Cs2ZnCl4 (Pnma): calculated and measured properties

### Density
| source | value | notes |
|---|---|---|
| DFT-r2SCAN | 3.34 g/cm³ | calculated |
| r²SCAN+rVV10 | 3.5 g/cm³ | calculated |
| measured | 3.329 g/cm³ | pycnometry |

### Formation energy
| source | value | notes |
|---|---|---|
| r²SCAN+rVV10 | -2.043 eV/atom | calculated |
| DFT-r2SCAN | -1.985 eV/atom | calculated |
| measured | -1340.5 kJ/mol, or -1.9847 eV/atom | formation enthalpy, 298.2 K, solution calorimetry |